DFT results

dissociation step *CH2NH → *CH2 + *NH on the (111) facet of Mo
functional: r²SCAN+rVV10//rev-vdW-DF2
remark: not checked against measurements
reaction energy for separately adsorbed reactants and products: -0.48 eV

Ru(0001) (clean surface), reaction Hf(NEtMe)4 → C12H31HfN4* + H* (by C-H scission; Hf(NEtMe)4 = tetrakis(ethylmethylamido)hafnium), slab cell with a surface area of 1.01 nm²
functional: rev-vdW-DF2//r²SCAN+rVV10
remark: not checked against measurements
reaction energy with the products still adsorbed, referenced to the separated reactants: -3.60 eV